At the binary-encounter-Bethe (BEB) theory on G0W0 levels//ωB97X-D3(BJ) level, gaseous HfI2 (name: hafnium diiodide) (remark: not checked against measurements; spin-contaminated) shows a total electron ionization cross section at 8 eV of 0.121 Å², a total electron ionization cross section at 10 eV of 0.769 Å², a total electron ionization cross section at 12 eV of 2.85 Å², a total electron ionization cross section at 15 eV of 6.39 Å², a total electron ionization cross section at 20 eV of 10.5 Å² and a total electron ionization cross section at 30 eV of 14.9 Å². At the binary-encounter-Bethe (BEB) theory on G0W0 levels//ωB97X-D3(BJ) level, gaseous MnCp2 (name: bis(cyclopentadienyl)manganese) (remark: not checked against measurements; a ground state's spin is unsure) shows a total electron ionization cross section at 8 eV of 0.275 Å², a total electron ionization cross section at 10 eV of 1.35 Å², a total electron ionization cross section at 12 eV of 2.99 Å², a total electron ionization cross section at 15 eV of 6.21 Å², a total electron ionization cross section at 20 eV of 12.2 Å² and a total electron ionization cross section at 30 eV of 20.8 Å². According to binary-encounter-Bethe (BEB) theory on Hartree-Fock orbitals with an ωB97M-V threshold, gaseous Ti(NH2)(NMe2)2 (name: amidobis(dimethylamido)titanium) (remark: not checked against measurements) has a total electron ionization cross section at 8 eV of 0.197 Å², a total electron ionization cross section at 10 eV of 0.628 Å² and a total electron ionization cross section at 12 eV of 1.56 Å². According to binary-encounter-Bethe (BEB) theory on G0W0 levels//ωB97X-D3(BJ), gaseous BCl2(OH2) (name: aquadichloroboron) (remark: not checked against measurements) has a total electron ionization cross section at 8 eV of 0.0694 Å², a total electron ionization cross section at 10 eV of 0.352 Å², a total electron ionization cross section at 12 eV of 0.702 Å², a total electron ionization cross section at 15 eV of 2.18 Å², a total electron ionization cross section at 20 eV of 4.78 Å² and a total electron ionization cross section at 30 eV of 8.35 Å². According to binary-encounter-Bethe (BEB) theory on G0W0 levels//ωB97X-D3(BJ), gaseous CoCp(CO)(py) (name: carbonyl(cyclopentadienyl)(pyridine)cobalt) (remark: not checked against measurements; a ground state's spin is unsure) has a total electron ionization cross section at 8 eV of 0.422 Å², a total electron ionization cross section at 10 eV of 1.45 Å², a total electron ionization cross section at 12 eV of 2.81 Å², a total electron ionization cross section at 15 eV of 5.91 Å², a total electron ionization cross section at 20 eV of 12.3 Å² and a total electron ionization cross section at 30 eV of 22.2 Å². At the binary-encounter-Bethe (BEB) theory on G0W0 levels//ωB97X-D3(BJ) level, gaseous Mg(OMe) (name: methoxomagnesium) (remark: not checked against measurements) shows a total electron ionization cross section at 8 eV of 0.0957 Å², a total electron ionization cross section at 10 eV of 0.711 Å², a total electron ionization cross section at 12 eV of 1.58 Å², a total electron ionization cross section at 15 eV of 2.69 Å², a total electron ionization cross section at 20 eV of 4.58 Å² and a total electron ionization cross section at 30 eV of 6.83 Å². At the binary-encounter-Bethe (BEB) theory on G0W0 levels//ωB97X-D3(BJ) level, gaseous Cu(acac)(CNMe) (name: (acetylacetonato)(methyl isocyanide)copper) (remark: not checked against measurements) shows a total electron ionization cross section at 8 eV of 0.0787 Å², a total electron ionization cross section at 10 eV of 0.810 Å², a total electron ionization cross section at 12 eV of 1.84 Å², a total electron ionization cross section at 15 eV of 4.18 Å², a total electron ionization cross section at 20 eV of 9.51 Å² and a total electron ionization cross section at 30 eV of 17.6 Å². At the binary-encounter-Bethe (BEB) theory on G0W0 levels//ωB97X-D3(BJ) level, gaseous Co(vtms)(CO)(NO) (name: carbonyl(nitrosyl)(vinyltrimethylsilane)cobalt) (remark: not checked against measurements; spin-contaminated) shows a total electron ionization cross section at 8 eV of 0.00151 Å², a total electron ionization cross section at 10 eV of 0.482 Å², a total electron ionization cross section at 12 eV of 1.46 Å², a total electron ionization cross section at 15 eV of 3.73 Å², a total electron ionization cross section at 20 eV of 9.48 Å² and a total electron ionization cross section at 30 eV of 18.3 Å². At the binary-encounter-Bethe (BEB) theory on G0W0 levels//ωB97X-D3(BJ) level, gaseous Fe(dmbd)(CO)3 (name: tricarbonyl(2,3-dimethylbutadiene)iron) (remark: not checked against measurements) shows a total electron ionization cross section at 8 eV of 0.00372 Å², a total electron ionization cross section at 10 eV of 0.586 Å², a total electron ionization cross section at 12 eV of 1.49 Å², a total electron ionization cross section at 15 eV of 3.43 Å², a total electron ionization cross section at 20 eV of 8.99 Å² and a total electron ionization cross section at 30 eV of 18.0 Å². According to binary-encounter-Bethe (BEB) theory on G0W0 levels//ωB97X-D3(BJ), gaseous InMe(dmae) (name: (2-dimethylaminoethoxo)(methyl)indium) (remark: not checked against measurements) has a total electron ionization cross section at 8 eV of 0.244 Å², a total electron ionization cross section at 10 eV of 0.849 Å², a total electron ionization cross section at 12 eV of 1.92 Å², a total electron ionization cross section at 15 eV of 4.09 Å², a total electron ionization cross section at 20 eV of 8.91 Å² and a total electron ionization cross section at 30 eV of 16.1 Å². According to binary-encounter-Bethe (BEB) theory on G0W0 levels//ωB97X-D3(BJ), gaseous HfMeF (name: fluoro(methyl)hafnium) (remark: not checked against measurements; the spin-orbit correction may lower a closed shell slightly too much) has a total electron ionization cross section at 8 eV of 0.437 Å², a total electron ionization cross section at 10 eV of 1.27 Å², a total electron ionization cross section at 12 eV of 2.11 Å², a total electron ionization cross section at 15 eV of 3.29 Å², a total electron ionization cross section at 20 eV of 5.44 Å² and a total electron ionization cross section at 30 eV of 8.03 Å². At the binary-encounter-Bethe (BEB) theory on G0W0 levels//ωB97X-D3(BJ) level, gaseous Zn(SMe) (name: (methanethiolato)zinc) (remark: not checked against measurements) shows a total electron ionization cross section at 8 eV of 0.0217 Å², a total electron ionization cross section at 10 eV of 0.593 Å², a total electron ionization cross section at 12 eV of 1.54 Å², a total electron ionization cross section at 15 eV of 3.02 Å², a total electron ionization cross section at 20 eV of 5.43 Å² and a total electron ionization cross section at 30 eV of 8.59 Å². According to binary-encounter-Bethe (BEB) theory on G0W0 levels//ωB97X-D3(BJ), gaseous Ga(allyl) (name: (allyl)gallium) (remark: not checked against measurements) has a total electron ionization cross section at 8 eV of 0.0213 Å², a total electron ionization cross section at 10 eV of 0.703 Å², a total electron ionization cross section at 12 eV of 1.55 Å², a total electron ionization cross section at 15 eV of 3.00 Å², a total electron ionization cross section at 20 eV of 5.60 Å² and a total electron ionization cross section at 30 eV of 9.08 Å². At the binary-encounter-Bethe (BEB) theory on G0W0 levels//ωB97X-D3(BJ) level, gaseous W(CO)4(NCMe) (name: (acetonitrile)tetracarbonyltungsten) (remark: not checked against measurements) shows a total electron ionization cross section at 8 eV of 0.0525 Å², a total electron ionization cross section at 10 eV of 0.967 Å², a total electron ionization cross section at 12 eV of 1.98 Å², a total electron ionization cross section at 15 eV of 3.65 Å², a total electron ionization cross section at 20 eV of 8.38 Å² and a total electron ionization cross section at 30 eV of 15.9 Å². According to binary-encounter-Bethe (BEB) theory on G0W0 levels//ωB97X-D3(BJ), gaseous Rh(iPr-amd)(CO)2 (name: dicarbonyl(N,N'-diisopropylacetamidinato)rhodium) (remark: not checked against measurements) has a total electron ionization cross section at 8 eV of 0.101 Å², a total electron ionization cross section at 10 eV of 0.995 Å², a total electron ionization cross section at 12 eV of 2.52 Å², a total electron ionization cross section at 15 eV of 6.12 Å², a total electron ionization cross section at 20 eV of 14.5 Å² and a total electron ionization cross section at 30 eV of 26.9 Å². According to binary-encounter-Bethe (BEB) theory on G0W0 levels//ωB97X-D3(BJ), gaseous Co(NH2)(cod) (name: amido(1,5-cyclooctadiene)cobalt) (remark: not checked against measurements) has a total electron ionization cross section at 8 eV of 0.243 Å², a total electron ionization cross section at 10 eV of 1.05 Å², a total electron ionization cross section at 12 eV of 2.29 Å², a total electron ionization cross section at 15 eV of 5.21 Å², a total electron ionization cross section at 20 eV of 11.1 Å² and a total electron ionization cross section at 30 eV of 19.7 Å².